DFT results

Calculations on CaNbO2N (Pmc21, No. 26) with DFT-r2SCAN yield a shear elastic modulus of 91 GPa and a Young's modulus (Y) of 227 GPa. Calculations on Y2NbO5 (P-1, No. 2) with DFT-r2SCAN yield a D_calc of 4.43 g/cm3, a decomposition energy (negative if stable) of 320 meV per atom and a cohesive energy of 6.83 eV atom⁻¹. Calculations on Ca4SnO5 (P4/n, No. 85) with DFT-r2SCAN yield an E_form of -2.76 eV atom⁻¹. With r²SCAN+U+rVV10, we obtain for CrRuSbO7 (P1, No. 1) a cell volume per atom of 11.1 Å3/atom. With DFT-r2SCAN, we obtain for ordered Ba0.5Ca0.5S (C2/m, No. 12) a cell volume per atom of 28.5 Å3/atom. Calculations on Be5Te3Se2 (I-4m2) with diffusion Monte Carlo on cohesion (with LDA's fixed nodes) yield a DMC atomization energy per atom of 3.61 eV atom⁻¹. With r²SCAN+rVV10, we obtain for Ni2Bi (C2/m, No. 12) an E_form of 0.04 eV atom⁻¹. Calculations on Ca2GaSnN3 (P21/c, No. 14) with DFT-r2SCAN yield a cell volume per atom of 14.9 Å3/atom.